Simulation summary

Formula & Method & Remark & Segregation energy referenced to the solute's lowest-energy site in bulk Rh (negative values favor segregation) [eV] \\
\hline
N grain-boundary diffusion in fcc Rh along the Σ5 (310)[001] symmetric tilt boundary & RPBE & the same calculation in r2SCAN missed its lab check & -1.18 \\